First-principles data

1. β-sodium gallate: HSE calculated band gap 4.65 eV
2. antifluorite potassium telluride (1 1 1): band alignment in G0W0 (on r²SCAN's bands) ionisation energy by G0W0 5.11 eV, electron affinity by G0W0 at the most stable face 1.08 eV
3. Ca3Al2N4 (space group C2/c), (100) surface: r²SCAN ionization potential 2.11 eV
4. Sc3TaN4 (space group P63/mmc), (10-11) surface: r²SCAN+rVV10 surface energy 2.72 J/m²
5. lanthanum dysprosium oxide (LaDyO$_3$) (space group Pnma), (1 0 0)-oriented surface: r²SCAN (remark: 4f levels left out) ionization potential 5.39 eV
6. Ca$_{24}$Ru$_5$MoO$_{36}$ (space group P$\bar{3}$): r²SCAN volume 12.7 Å³ per atom
7. Cu2InBS4 (space group I-4): r²SCAN binding energy of a hydrogen-like donor 31.1 meV, orbital radius of a hydrogen-like donor 22.5 Å, static permittivity that screens a point charge 10.3
8. V$_3$GaC (0 0 1) (space group Cmcm): r²SCAN surface energy 2.54 J/m²
9. Sr$_{24}$Hf$_5$SbO$_{36}$ (11$\bar{2}$0) (space group P$\bar{3}$): r²SCAN surface energy 0.81 J/m²
10. MgZrRu$_2$H$_6$ (space group Fm$\bar{3}$m): r²SCAN bulk modulus 159 GPa
11. Sc$_{15}$ZrMo$_8$O$_{48}$ (space group P1): HSE calculated band gap 1.35 eV
12. Cu$_3$AsSe$_4$ (space group Pmn2$_1$): r²SCAN net moment 0.00 μB per atom
13. ErNi3Al9 (space group R32): r²SCAN spin polarisation of the current, negative for the minority spin 0.00 %, lowest plasma frequency of any direction 3.07 eV, highest plasma frequency of any direction 3.48 eV, resistivity times mean free path 29.2 10⁻¹⁶ Ω m², resistivity times mean free path, along the best axis 27.3 10⁻¹⁶ Ω m², resistivity times mean free path, along the worst axis 34.3 10⁻¹⁶ Ω m²
14. Bi$_3$AsTe$_3$ (space group P2$_1$/m): HSE06+D3 energy of formation -0.11 eV per atom
15. LuPt2B (space group P6222): r²SCAN+rVV10 net moment 0.00 μB per atom
16. chrysoberyl-type beryllium chromite: r²SCAN+U bulk modulus 222 GPa